GaN, vacancy–silicon complex (Va_Ga–Si_Ga), charge -1, spin 1/2, about C1 symmetry, nucleus: Ga with 4 N at 1.94 to 1.96 Å, 4.74 Å from the atom with the most spin by DD-PBE0 on HSE06 geometries → quadrupole coupling eQVzz/h of ⁶⁹Ga 2.96 MHz, net spin on the atom (in its Voronoi cell) 0.003 electrons